Computed values

the homogeneous gas-phase protolytic reaction between SiH(CH$_{3}$)$_{3}$ and CH$_{3}$OH producing SiH(CH$_{3}$)$_{2}$(OCH$_{3}$) and CH$_{4}$ was studied in CCSD(T)//ωB97X-D3(BJ), where its enthalpy change from reactants to products at 298 K equals -106.7 kJ mol⁻¹. Within r2SCAN with spin–orbit coupling + Boltzmann transport with a constant mean free path, barium aluminum germanide (BaAlGe) in P$\bar{6}$m2, no. 187 (relaxed using the r2SCAN functional) (remark: the same calculation in r2SCAN missed its lab check; the lattice has imaginary phonons at 295 K in one or more functionals; so anisotropic that a polycrystal's value can lie far from the mean) is found to have an effective carrier density derived from the magnitude of the averaged Hall coefficient at 295 K of 5.78 ×10²² cm⁻³ and a Hall mobility per nanometre of carrier mean free path (T = 295 K) of 0.481 cm² V⁻¹ s⁻¹. An O atom (bonded to 1 In and 2 Ga; 2.97 Å from the defect) at an O vacancy (charge +2; the missing O was bonded to 1 In and 2 Ga; nearest metals In at 2.3 Å, Ga at 2.5 Å, Zn at 2.9 Å, Ga at 3.1 Å and Ga at 3.5 Å) in low-density a-InGaZnO$_{4}$ (ρ = 5.53 g/cm³) was studied in LAK on r2SCAN geometries (remark: such values missed their lab check; a learned potential made the glass), where its ¹⁷O quadrupole coupling constant (C_Q) equals 3.45 MHz. Within PBE0-D3(BJ)//ωB97X-D3(BJ), the H⁻ + ZrH$_{2}$Cl⁺ ion-pair channel of gas-phase ZrH$_{3}$Cl under electron impact (remark: not checked against measurements) is found to have a thermodynamic energy threshold E$_{thr}$ at 0 K of 9.82 eV. Within r2SCAN+rVV10, one He atom in PSG with a 1:8 P:Si atomic ratio (modeled as Si$_{32}$P$_{4}$O$_{74}$) (lowest-energy interstitial site of one cell, centre 2.95 Å from the nearest pristine host atom, shortest contact with the host He···O 2.96 Å, static configuration) (remark: the glass is a bond-switching model) is found to have a highest harmonic vibrational wavenumber of the guest in the rigid glass of 140 cm-1 and a 2nd highest harmonic frequency from the guest-only partial Hessian of 100 cm-1. A pair made of an oxygen interstitial and an oxygen interstitial in bixbyite indium oxide in Ia$\bar{3}$, no. 206 (lowest-energy configuration for each charge state) was studied in DD-r2SCAN (remark: the pair may not be bound; not checked against measurements), where its (2+/+) double donor level above the valence band equals 0.94 eV, its pressure coefficient of ε(+2/+1) − E$_{V}$ equals 0 meV/GPa and its pressure dependence of the (+2/+1) level depth below E$_{C}$, d(E$_{C}$ − E$_{T}$)/dP equals 36 meV/GPa. the gas-phase negative-ion formation process CaH + e⁻ → H⁻ + Ca was studied in ωB97M-V//ωB97X-D3(BJ) (remark: not checked against measurements), where its thermodynamic energy threshold E$_{thr}$ at 0 K equals 0.91 eV. the reaction Ni(cyclo[CCHCHCHCH])(Cp)* → Ni(Cp)* + cyclo[CCHCHCHCH]* on Ni(111) was studied in harmonic transition-state theory on r2SCAN+rVV10//rev-vdW-DF2 (remark: the same calculation in rev-vdW-DF2 missed its lab check on barriers; no saddle, and the path may rise further), where its log10 of the forward rate coefficient in s⁻¹ at 200 °C equals 4.3, its log10 of the forward rate coefficient in s⁻¹ at 300 °C equals 5.7, its log10 of the forward rate coefficient in s⁻¹ at 400 °C equals 6.7 and its log10(k$_{rev}$/s⁻¹) at 300 °C, per site at unit coverages equals 12.6. Within RPBE//rev-vdW-DF2, the NH adsorbate on Ru(10$\bar{1}$5) (remark: the same calculation in rev-vdW-DF2 missed its lab check) is found to have an E$_{f}$ (vs. NH$_{3}$(g), H$_{2}$(g)) of -0.21 eV. Within ωB97M-V//r2SCAN+rVV10, Mo(CO)6 adsorbed on Si0.5Ge0.5(100)-(2×1), with one Cl on each dimer atom (coverage 0.82 per nm², intact) (remark: not checked against measurements; one random arrangement of the alloy) is found to have an energy of adsorption, negative when adsorption is favorable of -0.57 eV. Within transition-state theory on rev-vdW-DF2//r2SCAN+rVV10, the reaction HfCp(NMe2)3 → C11H22HfN3* + H* (by C-H scission; HfCp(NMe2)3 = (cyclopentadienyl)tris(dimethylamido)hafnium) at a full inhibitor layer of trimethoxy(phenyl)silane (bound by SiPh(OMe)3 → SiC9H13O3* + ½ H2; 1.3 per nm²), less one molecule per cell, on clean tungsten (110) surface (surface cell area 1.48 nm², p = 10 Pa) (remark: not checked against measurements; a spectator ligand has slipped on or left its metal; an unconfirmed saddle; assumes that the H is carried off; with estimated vibrations) is found to have a log10 of the site-normalized net reaction rate in s⁻¹ at 150 °C, with competing channels neglected of 4.1, a log10 of the site-normalized net reaction rate in s⁻¹ at 250 °C, with competing channels neglected of 3.5 and a log10 of the site-normalized net reaction rate in s⁻¹ at 350 °C, with competing channels neglected of 1.9. Within r2SCAN+rVV10//rev-vdW-DF2, CH$_{3}$NCH$_{2}$* on N/Ti-terminated TiN(100) (remark: the same calculation in rev-vdW-DF2 missed its lab check on binding energies) is found to have a harmonic free energy of adsorption at 10 Pa and 200 °C of 0.09 eV, a harmonic free energy of adsorption at 10 Pa and 300 °C of 0.34 eV and a harmonic free energy of adsorption at 10 Pa and 400 °C of 0.59 eV. Within scalar-relativistic CCSD(T), a neutral S atom interacting with a neutral Ar atom in vacuum (ΔE = E$_{pair}$ − ΣE_atom, lowest electronic state identified) (remark: not checked against measurements) is found to have an interaction energy ΔE$_{int}$ at 2.2 Å of 1.340 eV, an interaction energy ΔE$_{int}$ at 2.4 Å of 0.852 eV, an interaction energy ΔE$_{int}$ at 2.6 Å of 0.418 eV, an interaction energy ΔE$_{int}$ at 2.8 Å of 0.190 eV, an interaction energy ΔE$_{int}$ at 3 Å of 0.075 eV and an interaction energy ΔE$_{int}$ at 3.25 Å of 0.012 eV. Within r2SCAN+rVV10, one ruthenium atom on free-standing monolayer 1H-MoS$_{2}$ with a vacancy of one molybdenum and three of its sulfur neighbours (cut from the upper face) (saddle-point geometry for through-sheet diffusion) is found to have an E$_{def}$ of the sheet of 0.99 eV. The etch step (*CH2)(*O)2SiF + HF(g) → (*CH2)(*O)SiF2 + *OH (HF breaking the Si-O back bond; CH2 in place of one of the site's O neighbours) on α-cristobalite SiO2(101) with 4.9 single silanols per nm² (1.63 nm² cell) was studied in transition-state theory on HSE06-D3(BJ)//r2SCAN+rVV10 (remark: r2SCAN+rVV10 missed its lab check on barriers), where its log10 of the elementary-step rate per free surface site in s⁻¹ from the gas at p = 1 Torr and T = 250 °C equals -7.6, its log10 of the elementary-step rate per free surface site in s⁻¹ from the gas at p = 1 Torr and T = 600 °C equals -3.5, its log₁₀ of the surface reaction rate constant k (s⁻¹) from the adsorbed state at 25 °C equals -15.8, its log₁₀ of the surface reaction rate constant k (s⁻¹) from the adsorbed state at 250 °C equals -3.6 and its log₁₀ of the surface reaction rate constant k (s⁻¹) from the adsorbed state at 600 °C equals 2.9. a (111) SrTiO$_{3}$/SrHfO$_{3}$ perovskite SL (3/1 cation-layer stacking, stress-free P$\bar{1}$ structure, a$_{pc}$ ≤ b$_{pc}$ ≤ c$_{pc}$, monodomain, fixed strain, T = 0 K) was studied in LDA (remark: the same calculation in r2SCAN+rVV10 missed its lab check; omits the quantum motion that keeps real SrTiO3 non-polar), where its mean zero-frequency dielectric permittivity ε(0) equals 135, its static dielectric constant perpendicular to the layers equals 98.8, its static dielectric constant ε$_{0}$ in the a direction equals 134, its static dielectric constant along b equals 155 and its static permittivity ε$_{c}$ equals 116. A pair made of a carbon substitutional on boron and a boron vacancy in c-boron nitride (charge state -2) was studied in r²SCAN (remark: such values missed their lab check), where its initial-state chemical shift of the nitrogen 1s binding energy for one atom 0.9 Å from the centre of the defect, referenced to the perfect lattice equals -2.27 eV, its N 1s binding-energy shift from the defect-free crystal in the initial-state approximation (average of 2 atoms 2.0 Å from the defect center) equals -0.03 eV, its N 1s binding-energy shift from the defect-free crystal in the initial-state approximation (average of 2 atoms 2.1 Å from the defect center) equals -3.87 eV, its initial-state chemical shift of the nitrogen 1s binding energy for one atom 2.7 Å from the centre of the defect, referenced to the perfect lattice equals -0.04 eV and its initial-state chemical shift of the nitrogen 1s binding energy for one atom 2.8 Å from the centre of the defect, referenced to the perfect lattice equals -3.92 eV. Within GGA-PBEsol, a substitutional tantalum impurity in fcc copper (remark: this method missed its lab check) is found to have a V$_{rel}$ of 7.7 Å3, a strain derivative of the formation energy under tensile biaxial strain in the (111) plane of -103 meV/% and a formation energy change per unit tensile strain under [100] uniaxial stress of -14 meV/%. Within RPBE//r2SCAN+rVV10, the reaction Al(CH3)2* + F* + CH4(g) → Al(CH3)3* + HF(g) at a top Al atom (originally bonded to 3 O and 3 F) on fluorinated α-Al2O3(0001), with 15.3 F per nm² (1.37 nm² cell) (remark: not checked against measurements) is found to have a reaction energy of the ligand's uptake of 2.21 eV. Within RPBE//rev-vdW-DF2, the decomposition of CH$_{2}$CHC* into CHCHC* and H* over Ni/Si-terminated NiSi(010) (lattice constants ordered b < a < c) is found to have an activation energy from the adsorbed reactant of 1.43 eV. Within HSE06, an interstitial hydrogen atom in 4H-silicon carbide (4H polytype, charge 0, spin 1/2, about C3v symmetry, nucleus: C with 4 Si at 1.88 to 1.89 Å, 3.83 Å from the atom with the most spin, mean of 3 alike) (remark: this charge is never the stable one) is found to have an A$_{iso}$(¹³C) of 16.2 MHz, an anisotropic ¹³C HFC A$_{aniso}$ (A∥ = A$_{iso}$ + 2A_aniso) of 1.82 MHz, a net spin within the atom's Voronoi cell of 0.018 electrons, a PAW-sphere s spin population of the atom of 0.003 electrons and an atomic p spin population ρ$_{p}$ (PAW sphere) of 0.010 electrons. A silicon-on-palladium antisite defect in palladium monosilicide (PdSi) in Pnma, no. 62 was studied in PBEsol + dilute-defect thermodynamics (remark: not checked against measurements), where its effective E$_{f}$ of the defect in stoichiometric material at low T equals 1.60 eV. Within PW6B95-D3(BJ)//ωB97X-D3(BJ), the pre-reaction complex of the gas-phase oxidative addition RuCl2(CO)2 + NH3 → RuH(NH2)Cl2(CO)2 (multiplicity: singlet) (remark: not checked against measurements) is found to have an enthalpy relative to the separated reactants at 298 K of -146.8 kJ mol⁻¹. wurtzite ZnO with Mg on 50% of the cation sites ((0001) film at +2% biaxial strain, one quasi-random Zn24Mg24O48 cell) was studied in GGA-PBEsol (remark: not checked against measurements), where its thickness-mode electromechanical coupling coefficient kt² equals 28.0 %.